Computed values

| crystal | system | method | remark | result |
|---|---|---|---|---|
| amorphous In-Ga-Zn-O (In:Ga:Zn = 10:1:1) | O atom (bonded to 3 In; 3.93 Å from the defect) at interstitial H (charge -1; as H on metal; nearest metals In at 1.9 Å, In at 2.2 Å, In at 2.5 Å, In at 3.4 Å and In at 3.6 Å) | LAK on r2SCAN geometries | such values missed their lab check; a learned potential made the glass; usually not the lowest form at this charge; includes a lasting rearrangement of the glass | ¹⁷O quadrupolar coupling constant C_Q 3.66 MHz |
| amorphous In-Ga-Zn-O (In:Ga:Zn = 1:3:2) | O atom (bonded to 1 In and 2 Ga at 1.84 to 2.14 Å), defect-free, melt-quenched sample 7 | r2SCAN with semicore states | such values missed their lab check; a learned potential made the glass | ¹⁷O quadrupolar coupling constant C_Q 5.02 MHz |
| amorphous In-Ga-Zn-O (In:Ga:Zn = 3:1:2) | O atom (bonded to 2 In and 2 Zn; 3.04 Å from the defect) at an O vacancy holding two H (charge +2; as one H on metal and a hydroxyl; the missing O was bonded to 1 In, 1 Ga and 2 Zn; nearest metals Zn at 1.7 Å, Ga at 2.0 Å, Zn at 2.1 Å, In at 3.0 Å and Ga at 3.4 Å) | HSE06 on r2SCAN geometries | such values missed their lab check; a learned potential made the glass; includes a lasting rearrangement of the glass | ¹⁷O quadrupolar coupling constant C_Q -1.44 MHz |
| amorphous In-Ga-Zn oxide (In:Ga:Zn = 2:3:1) | O atom (bonded to 2 In and 1 Ga; 3.86 Å from the defect) at an O vacancy (charge 0; the missing O was bonded to 2 In, 1 Ga and 1 Zn; nearest metals Ga at 1.6 Å, In at 1.7 Å, Zn at 2.1 Å, In at 2.5 Å and In at 3.5 Å) | r²SCAN | such values missed their lab check; a learned potential made the glass | ¹⁷O quadrupolar coupling constant C_Q 5.17 MHz; EFG asymmetry parameter η 0.28 |
| reduced-density amorphous InGaZnO4 (ρ = 4.75 g cm⁻³) | O atom (bonded to 2 In and 1 Zn; 3.59 Å from the defect) at an O vacancy holding one H (charge -1; as H on metal; the missing O was bonded to 1 In, 1 Ga and 1 Zn; nearest metals Zn at 1.6 Å, Ga at 2.0 Å, In at 2.5 Å, Ga at 3.2 Å and Zn at 3.7 Å) | LAK on r2SCAN geometries | such values missed their lab check; a learned potential made the glass; metals trap two of the electrons, and in HSE06 such forms are almost never as stable as charge +1 | ¹⁷O quadrupolar coupling constant C_Q 5.08 MHz |
| amorphous In-Zn-O with In:Zn = 2:1 | O atom (bonded to 2 In and 2 Zn; 2.80 Å from the defect) at an O vacancy (charge 0; the missing O was bonded to 2 In and 2 Zn; nearest metals In at 1.7 Å, Zn at 2.2 Å, In at 2.4 Å, Zn at 2.6 Å and Zn at 3.3 Å) | HSE06 on r2SCAN geometries | such values missed their lab check; a learned potential made the glass | ¹⁷O quadrupolar coupling constant C_Q -2.73 MHz |
| amorphous Ga-Zn-O with Ga:Zn = 1:1 | O atom (bonded to 2 Ga; to 2 Ga and 1 Zn without the defect; 3.57 Å from the defect) at interstitial H (charge -1; as a hydroxyl; nearest metals Ga at 2.3 Å, Zn at 2.5 Å, Zn at 2.8 Å, Zn at 2.9 Å and Zn at 3.0 Å) | r²SCAN | such values missed their lab check; a learned potential made the glass; metals trap two of the electrons, and in HSE06 such forms are almost never as stable as charge +1; includes a lasting rearrangement of the glass | ¹⁷O quadrupolar coupling constant C_Q 4.40 MHz; EFG asymmetry parameter η 0.85 |
| amorphous In-Ga-Zn oxide (In:Ga:Zn = 4:1:1) | O atom (neighbours Ga at 1.93 Å (which has 5 O), In at 2.12 Å (6 O), In at 2.27 Å (6 O), In at 2.58 Å (6 O); 2.44 Å from the defect) at interstitial H (charge -1; as H on metal; nearest metals In at 1.9 Å, In at 2.2 Å, In at 2.5 Å, In at 2.6 Å and Zn at 3.2 Å) | HSE06 on r2SCAN geometries | such values missed their lab check; a learned potential made the glass; usually not the lowest form at this charge; includes a lasting rearrangement of the glass | ¹⁷O quadrupolar coupling constant C_Q -2.45 MHz; EFG asymmetry parameter η 0.34 |
| amorphous In-Ga oxide (In:Ga = 1:1) | O atom (bonded to 2 In and 2 Ga; 2.80 Å from the defect) at interstitial H (charge -1; as H on metal; nearest metals Ga at 1.6 Å, Ga at 2.0 Å, Ga at 2.8 Å, In at 3.2 Å and In at 3.2 Å) | HSE06 on r2SCAN geometries | such values missed their lab check; a learned potential made the glass; usually not the lowest form at this charge | ¹⁷O quadrupolar coupling constant C_Q 3.30 MHz |
| amorphous In-Ga-Zn-O (In:Ga:Zn = 1:2:1) | O atom (bonded to 1 In, 1 Ga and 1 Zn at 1.83 to 2.05 Å), defect-free, melt-quenched sample 2 | HSE06 on r2SCAN geometries | such values missed their lab check; a learned potential made the glass | ¹⁷O quadrupolar coupling constant C_Q 4.47 MHz |
| amorphous In-Ga-Zn-O (In:Ga:Zn = 5:1:3) | O atom (bonded to 2 In and 2 Zn; 2.83 Å from the defect) at an O vacancy holding two H (charge +2; as one H on metal and a hydroxyl; the missing O was bonded to 3 In and 1 Ga; nearest metals Ga at 1.8 Å, In at 2.3 Å, In at 2.3 Å, In at 2.3 Å and In at 3.5 Å) | HSE06 on r2SCAN geometries | such values missed their lab check; a learned potential made the glass | ¹⁷O quadrupolar coupling constant C_Q 2.83 MHz |
| amorphous In-Ga-Zn-O (In:Ga:Zn = 3:1:1) | O atom (bonded to 2 In and 1 Ga at 1.84 to 2.17 Å), defect-free, melt-quenched sample 4 | r²SCAN | such values missed their lab check; a learned potential made the glass; the sign means little, as η is near 1 | ¹⁷O quadrupolar coupling constant C_Q -2.64 MHz; EFG asymmetry parameter η 0.97 |
| amorphous In-Ga-Zn oxide (In:Ga:Zn = 1:4:1) | O atom (bonded to 2 Ga and 1 Zn; 3.52 Å from the defect) at interstitial H (charge +1; as a hydroxyl; nearest metals Ga at 2.5 Å, Ga at 2.5 Å, Ga at 2.7 Å, Ga at 2.7 Å and Ga at 2.8 Å) | LAK on r2SCAN geometries | such values missed their lab check; a learned potential made the glass | ¹⁷O quadrupolar coupling constant C_Q 5.31 MHz |
| amorphous In-Zn oxide (In:Zn = 1:1) | O atom (of a hydroxyl; neighbours In at 2.12 Å (which has 5 O), In at 2.18 Å (5 O); H at 0.978 Å; 0.98 Å from the defect) at an O vacancy holding two H (charge +2; as one H on metal and a hydroxyl; the missing O was bonded to 3 In and 1 Zn; nearest metals Zn at 1.9 Å, In at 2.2 Å, In at 2.2 Å, In at 2.7 Å and Zn at 3.3 Å) | LAK on r2SCAN geometries | such values missed their lab check; a learned potential made the glass; the structure isn't a minimum in HSE06; the sign means little, as η is near 1 | ¹⁷O quadrupolar coupling constant C_Q -5.88 MHz; EFG asymmetry parameter η 0.76 |
| amorphous In-Ga-Zn-O (In:Ga:Zn = 5:1:6) | O atom (bonded to 1 In and 3 Zn at 1.93 to 2.20 Å), defect-free, melt-quenched sample 2 | r2SCAN with semicore states | such values missed their lab check; a learned potential made the glass | ¹⁷O quadrupolar coupling constant C_Q -2.30 MHz |
| amorphous In-Ga-Zn oxide (In:Ga:Zn = 2:1:2) | O atom (bonded to 1 In and 2 Ga; 2.70 Å from the defect) at interstitial H (charge -1; as H on metal; nearest metals Ga at 1.6 Å, Ga at 2.1 Å, Zn at 2.9 Å, Ga at 3.2 Å and Ga at 3.2 Å) | r²SCAN | such values missed their lab check; a learned potential made the glass; usually not the lowest form at this charge | ¹⁷O quadrupolar coupling constant C_Q 5.77 MHz; EFG asymmetry parameter η 0.24 |